Computed values

Task: estimate the SevenNet-l3i5 (machine-learned potential) result for LiScSTe (space group Cc).
Answer: isotropic shear modulus μ (Hill approximation) 9.68 GPa, E_VRH 26.22 GPa, Poisson's ratio from the Hill-averaged bulk and shear moduli 0.354, longitudinal wave speed c_L in a polycrystal 3.721 km s⁻¹, polycrystalline shear wave velocity 1.770 km s⁻¹ and Debye characteristic temperature from elastic data 194.3 K

Task: estimate the EAM (force field) result for Fe2PtPd (space group P4/mmm) (+1.6% biaxial strain in the (001) plane).
Answer: E(ε) − E(0) 1.702 meV per atom and mean in-plane stress (negative in compression) 1.032 GPa

Task: estimate the DFT (r2SCAN) result for ordered In0.8Al0.2Sb (space group I-4m2) (shear strain of +1.5% between the [110] and [001] directions) (remark: without LO-TO splitting).
Answer: highest-frequency Γ mode without LO–TO splitting 305 cm-1

Q: What does hybrid DFT (HSE06) give for HfTaMo2 (space group Fm-3m)?
A: The N(E) within ~0.2 eV of E_F is 1.014 states/eV per atom and the mean carrier speed at the Fermi energy is 6.063 10⁵ m/s.

Task: estimate the SevenNet-l3i5 (machine-learned potential) result for Ca4N2ClI (space group R-3m) (+2.4% biaxial strain in (11-20), no Poisson relaxation) (remark: without LO-TO splitting).
Answer: highest-frequency Γ mode without LO–TO splitting 386 cm-1

Task: estimate the DFT (PBEsol) result for Ca2PAt (space group R-3m).
Answer: static dielectric constant κ 13

Task: estimate the PET-MAD-S 1.6 (machine-learned potential) result for KNaGe2H6 (space group Pm) (remark: doubtful: it relaxed to a cell whose proportions differ from the given one's by over 8%).
Answer: bulk modulus K 8 GPa

Task: estimate the hybrid DFT (HSE06) result for MgCd4O5 (space group I4/m) (+2% biaxial strain in the (100) plane, other dimensions held).
Answer: lowest zone-centre optic mode frequency (negative when imaginary) -98.46 cm-1

Q: What does r2SCAN+SOC give for NbCuNi6 (space group Cmmm) (-2% biaxial strain in the (001) plane)?
A: The N(E) within ~0.2 eV of E_F is 0.955 states/eV per atom, the E(ε) − E(0) is 9.974 meV per atom and the mean in-plane stress (negative in compression) is -7.278 GPa.

Task: estimate the DFT (r2SCAN) result for ordered Ba0.25Sr0.75O (space group Cmmm).
Answer: heat of formation -2.9 eV/atom

Q: What does DFT (r2SCAN) give for RhCu4Al3 (space group P3m1)?
A: The 300 K lattice-scattering resistivity in the basal plane is 11.82 micro-ohm cm, the c-axis electron-phonon resistivity at 300 K is 12.19 micro-ohm cm, the dimensionless electron–phonon coupling λ_el-ph is 0.244 and the electronic mean free path at T = 300 K is 12.66 nm.

Q: What does DFT (r2SCAN) give for CsZnTlF4 (space group I4mm) (+3% uniaxial strain parallel to [001])?
A: The lowest zone-centre optic mode frequency (negative when imaginary) is 34.43 cm-1, the mean clamped-ion dielectric constant is 2.741, the isotropically averaged refractive index n(λ → ∞) is 1.656 and the birefringence Δn (n_e − n_o) is -0.048.

Q: What does DFT (PBEsol) give for Mg3Hf3NiPd5 (space group Cmm2) (at 4 GPa)?
A: The N(E) within ~0.4 eV of E_F is 0.599 states/eV per atom.

Q: What does v2-sregTM give for Cs2Pt3Se4 (space group Fmmm)?
A: The calculated E_gap is 1.4 eV.

Q: What does DFT (PBEsol) give for BaCuGa (space group P-6m2)?
A: The lowest zone-centre optic mode frequency (negative when imaginary) is 92.44 cm-1.

Q: What does hybrid DFT (HSE06) give for Ge3S2Se (space group C2/c)?
A: The calculated E_gap is 0.2 eV.